Al2Te2Se (Imm2) by r2SCAN+rVV10 → nearest-neighbour Al–Se distance 2.33 angstrom, nearest-neighbour Al–Te distance 2.65 angstrom
In2Ga5Sn2 (C2/m) by r2SCAN → mean Bader atomic volume of indium 23.8 Å^3, mean Bader atomic volume of gallium 19.9 Å^3, mean Bader atomic volume of tin 26.5 Å^3
TiAsTe4 (C2/m) by r2SCAN+rVV10 → elastic constant C11 50.8 GPa, elastic constant C12 22.5 GPa, elastic constant C13 31.7 GPa, elastic constant C22 72.8 GPa, elastic constant C23 25.2 GPa, elastic constant C33 65.8 GPa
AlIn4Ag15 (P4/mmm) by r2SCAN → mean imaginary part of the interband dielectric function from 800 to 2500 nm 19
Ga4Ba3 (Immm) by r2SCAN (remark: metallic, and in good metals electrons carry most of the heat) → Pugh's ratio B/G 1.97, longitudinal sound velocity 3.06 km s⁻¹, shear wave velocity 1.68 km s⁻¹, mean sound speed 1.87 km s⁻¹, Debye temperature T_D 174 K, theoretical minimum κ_L 0.35 W/(m K)
InZnY (P-6m2) by r2SCAN → mean atomic volume 22.6 Å³ per atom
PtNa2Se3 (C2/m) by r2SCAN → hull distance 30 meV/atom, energy of cohesion 3.40 eV per atom, density 5.97 g/cc, DFT+SOC formation energy -0.829 eV per atom
Al3Ni2Y (P6/mmm) by r2SCAN → wavelength of the reflectance dip 550 nm, reflectance at the dip 44 %